Simulation summary

crystal & symmetry & system & functional & remark & result \\
\hline
CrZrTaC₃ & Imm2, #44 & sulfur at the carbon position (site 1 of 3), 1 of 15 replaced & HSE06 & doubtful: the cell isn't fully relaxed & D(E) averaged from about 0.4 eV below to about 0.4 eV above E_F 0.115 states/eV per atom; spin polarization near the Fermi level -42.51 %; total spin moment per cell 13.15 Bohr magnetons; max. atomic spin moment m_s 2.615 Bohr magnetons \\
Sc₄PBi₃ & Cmmm, #65 & - & PBEsol & - & D(E) averaged from about 0.4 eV below to about 0.4 eV above E_F 0.319 states/eV per atom \\
Yb2PdPt5 & I4/mmm & - & OFR2 & - & D(E) averaged from about 0.4 eV below to about 0.4 eV above E_F 0.786 states/eV per atom; excess enthalpy over a mechanical mixture of Pm3̄m YbPt₃ and Pm3̄m YbPd₃ -4.647 meV per atom \\
YRhPt₂ & P4/mmm, #123 & neutral yttrium antisite on the platinum site, supercell of 32 atoms & HSE06 & - & D(E) averaged from about 0.4 eV below to about 0.4 eV above E_F 0.577 states/eV per atom \\
HfPo & P63/mmc & neutral Hf vacancy, 36-atom cell & PBEsol & - & D(E) averaged from about 0.4 eV below to about 0.4 eV above E_F 0.477 states/eV per atom \\
Rh₄CuAl₃ & Pmmm, #47 & - & HISS & - & D(E) averaged from about 0.4 eV below to about 0.4 eV above E_F 0.247 states/eV per atom \\
TaCu₃ & P4/mmm, #123 & neutral copper-site vacancy (8-fold site), supercell of 32 atoms & PBEsol & - & D(E) averaged from about 0.4 eV below to about 0.4 eV above E_F 0.609 states/eV per atom \\
Cr₃W₃B₈ & P1̄, #2 & - & r2SCAN & - & D(E) averaged from about 0.4 eV below to about 0.4 eV above E_F 0.456 states/eV per atom; spin polarization near the Fermi level 28.91 %; max. atomic spin moment m_s 2.370 Bohr magnetons \\
PtPdTe3S & - & Cu substituting for Pt in a sheet, 1 in 4 & r2SCAN & - & D(E) averaged from about 0.4 eV below to about 0.4 eV above E_F 0.385 states/eV per atom \\
Hf₂NbTi₂C₅ & R3̄m, #166 & vanadium at the titanium position, 1 of 8 replaced & r2SCAN+SOC & - & D(E) averaged from about 0.4 eV below to about 0.4 eV above E_F 0.233 states/eV per atom \\
NbMo₂CrN₄ & P3m1, #156 & oxygen at the nitrogen position (next to 6 Mo), 1 of 16 replaced & r2SCAN+rVV10 & - & D(E) averaged from about 0.4 eV below to about 0.4 eV above E_F 0.528 states/eV per atom \\
ZrTa4C3 & P63/mmc & - & rev-vdW-DF2 & - & D(E) averaged from about 0.4 eV below to about 0.4 eV above E_F 0.507 states/eV per atom \\
Mg₃La₃Au₂In & P31m, #157 & zinc at the magnesium position, 1 of 9 replaced & PBEsol & - & D(E) averaged from about 0.4 eV below to about 0.4 eV above E_F 0.732 states/eV per atom \\
Sc3As2Te & I4/mmm & - & LDA & - & D(E) averaged from about 0.4 eV below to about 0.4 eV above E_F 0.376 states/eV per atom \\
Rb₂NaHgF₆ & I4/m, #87 & - & HSE06 & - & D(E) averaged from about 0.4 eV below to about 0.4 eV above E_F 0.280 states/eV per atom \\
HfNb₂Se₆ & - & antimony at the niobium position in a sheet, 1 of 6 replaced & HSE06 & - & D(E) averaged from about 0.4 eV below to about 0.4 eV above E_F 0.292 states/eV per atom \\